Calculated properties

ZrTa2Ir2Ga2 (R-3m)
functional: r2SCAN
occupation n_4d per Zr atom: 3.1
EF-referenced center of mass of the occupied Zr 4d partial DOS: -2.03 eV
occupation n_5d per Ta atom: 3.8
EF-referenced center of mass of the occupied Ta 5d partial DOS: -3.20 eV
occupation n_5d per Ir atom: 7.8
EF-referenced center of mass of the occupied Ir 5d partial DOS: -3.92 eV